Simulation summary

Calculations on CaMg2BN3 (space group P4/mmm) with PBE yield a density of 2.68 g cm⁻³, an E_hull (compound itself excluded from the hull) of 172 meV/atom, a cohesive energy E_c of 4.65 eV atom⁻¹ and a N(E_F) of 0.11 per eV per atom.
With r2SCAN, we obtain for MgPt4Hg2Zn (space group P4/mmm) an atomic volume of 16.1 A^3/atom.
Calculations on fergusonite ytterbium orthotantalate (space group C2/c) with r2SCAN yield a density of 9.74 g cm⁻³, an E_hull (compound itself excluded from the hull) of -55 meV/atom and a cohesive energy E_c of 6.92 eV atom⁻¹.
With r2SCAN, we obtain for Ga₅Au₃Y₂ (space group P-4m2) a density of 9.63 g cm⁻³, a cohesive energy E_c of 3.88 eV atom⁻¹ and a N(E_F) of 0.32 per eV per atom.